Q: What does ωB97X-D3(BJ) give for gaseous VCl3(NCO)⁺ (singlet, cation of: trichloro(isocyanato)vanadium)?
A: The zero-point energy is 0.518 eV, the lowest harmonic wavenumber is 40 cm-1 and the highest harmonic wavenumber is 2358 cm-1.